| compound | symmetry | theory | result |
|---|---|---|---|
| La3PtSi3 | Imm2 | r2SCAN meta-GGA | principal component of the electric field gradient at the platinum site 46.6 ×10²¹ V/m²; asymmetry parameter of the electric field gradient at Pt 0.00 |
| iron platinum | #141 | r2SCAN meta-GGA | principal component of the electric field gradient at the platinum site -4.56 ×10²¹ V/m²; asymmetry parameter of the electric field gradient at Pt 0.00 |
| Pt2Sc3Si3 | #63 | r2SCAN meta-GGA | principal component of the electric field gradient at the platinum site 19.3 ×10²¹ V/m²; asymmetry parameter of the electric field gradient at Pt 0.10 |
| AlHfIr2 | #123 | r2SCAN meta-GGA | principal component of the electric field gradient at the iridium site -4.23 ×10²¹ V/m²; asymmetry parameter of the electric field gradient at Ir 0.00; absolute value of the nuclear quadrupole coupling constant of iridium 83.4 MHz; Ir NQR frequency ν_NQR (highest line) 41.7 MHz; principal component of the electric field gradient at the hafnium site -8.63 ×10²¹ V/m² |
| Au2CaGa6 | #123 | r2SCAN meta-GGA | principal component of the electric field gradient at the gold site -24.1 ×10²¹ V/m²; asymmetry parameter of the electric field gradient at Au 0.00 |
| Y3Ir2PtIn3 | P-62m | r2SCAN meta-GGA | principal component of the electric field gradient at the platinum site 10.4 ×10²¹ V/m²; asymmetry parameter of the electric field gradient at Pt 0.00 |
| Mg4Pt4Sc5 | #87 | r2SCAN meta-GGA | principal component of the electric field gradient at the platinum site 22.1 ×10²¹ V/m²; asymmetry parameter of the electric field gradient at Pt 0.98 |
| Sc4Co3Au | P4/mmm | r2SCAN meta-GGA | principal component of the electric field gradient at the gold site -23.6 ×10²¹ V/m²; asymmetry parameter of the electric field gradient at Au 0.00; absolute value of the nuclear quadrupole coupling constant of gold 312 MHz; Au NQR frequency ν_NQR (highest line) 156 MHz |
| Ba3LaIrO6 | R-3c | r2SCAN meta-GGA | principal component of the electric field gradient at the iridium site 5.46 ×10²¹ V/m²; asymmetry parameter of the electric field gradient at Ir 0.00; absolute value of the nuclear quadrupole coupling constant of iridium 108 MHz; Ir NQR frequency ν_NQR (highest line) 53.8 MHz |
| NbPd3Pt4 | #139 | r2SCAN meta-GGA | principal component of the electric field gradient at the platinum site -6.93 ×10²¹ V/m²; asymmetry parameter of the electric field gradient at Pt 0.09 |
| CuGaLa6 | #139 | r2SCAN meta-GGA | principal component of the electric field gradient at the copper site -0.28 ×10²¹ V/m²; asymmetry parameter of the electric field gradient at Cu 0.75; absolute value of the nuclear quadrupole coupling constant of copper 1.50 MHz; Cu NQR frequency ν_NQR (highest line) 0.818 MHz; principal component of the electric field gradient at the gallium site -1.13 ×10²¹ V/m²; asymmetry parameter of the electric field gradient at Ga 0.74 |
| Au2NbGa | P4/mmm | r2SCAN meta-GGA | principal component of the electric field gradient at the gold site -3.04 ×10²¹ V/m²; asymmetry parameter of the electric field gradient at Au 0.00; absolute value of the nuclear quadrupole coupling constant of gold 40.2 MHz; Au NQR frequency ν_NQR (highest line) 20.1 MHz |
| Ti2IrPdAl2 | P-6m2 | r2SCAN meta-GGA | principal component of the electric field gradient at the iridium site 23.4 ×10²¹ V/m²; asymmetry parameter of the electric field gradient at Ir 0.00 |
| IrO4PbTl | #74 | r2SCAN meta-GGA | principal component of the electric field gradient at the iridium site -7.16 ×10²¹ V/m²; asymmetry parameter of the electric field gradient at Ir 0.41 |
| IrNbTa6 | #65 | r2SCAN meta-GGA | principal component of the electric field gradient at the iridium site 2.07 ×10²¹ V/m²; asymmetry parameter of the electric field gradient at Ir 0.37 |
| Zr2CuAu | Pmma | r2SCAN meta-GGA | principal component of the electric field gradient at the gold site -12.9 ×10²¹ V/m²; asymmetry parameter of the electric field gradient at Au 0.65 |
| Sr2P | R-3m | r2SCAN+rVV10 | principal component of the electric field gradient at the strontium site 2.67 ×10²¹ V/m²; absolute value of the nuclear quadrupole coupling constant of strontium 19.7 MHz; Sr NQR frequency ν_NQR (highest line) 3.28 MHz; principal component of the electric field gradient at the phosphorus site 2.77 ×10²¹ V/m² |
| H6IrLiRb2 | #164 | r2SCAN meta-GGA | principal component of the electric field gradient at the iridium site 0.168 ×10²¹ V/m²; asymmetry parameter of the electric field gradient at Ir 0.00; absolute value of the nuclear quadrupole coupling constant of iridium 3.31 MHz; Ir NQR frequency ν_NQR (highest line) 1.66 MHz |
| La5Ir2Cu | I4/mcm | r2SCAN meta-GGA | principal component of the electric field gradient at the iridium site -10.7 ×10²¹ V/m²; asymmetry parameter of the electric field gradient at Ir 0.73; absolute value of the nuclear quadrupole coupling constant of iridium 211 MHz; Ir NQR frequency ν_NQR (highest line) 115 MHz |
| CaIrLa | #62 | r2SCAN meta-GGA | principal component of the electric field gradient at the iridium site -37.2 ×10²¹ V/m²; asymmetry parameter of the electric field gradient at Ir 0.01; absolute value of the nuclear quadrupole coupling constant of iridium 734 MHz; Ir NQR frequency ν_NQR (highest line) 367 MHz |
| Ga6LaPt | #123 | r2SCAN meta-GGA | principal component of the electric field gradient at the platinum site 8.14 ×10²¹ V/m²; asymmetry parameter of the electric field gradient at Pt 0.00 |
| AuLa3Ru | #62 | r2SCAN meta-GGA | principal component of the electric field gradient at the gold site -22.5 ×10²¹ V/m²; asymmetry parameter of the electric field gradient at Au 0.53 |
| Au2RhZn | #123 | r2SCAN meta-GGA | principal component of the electric field gradient at the gold site 12.2 ×10²¹ V/m²; asymmetry parameter of the electric field gradient at Au 0.63; absolute value of the nuclear quadrupole coupling constant of gold 162 MHz; Au NQR frequency ν_NQR (highest line) 85.9 MHz |
| F5GeHg | #2 | r2SCAN+rVV10 | principal component of the electric field gradient at the mercury site -27.8 ×10²¹ V/m²; asymmetry parameter of the electric field gradient at Hg 0.24; absolute value of the nuclear quadrupole coupling constant of mercury 260 MHz; Hg NQR frequency ν_NQR (highest line) 131 MHz |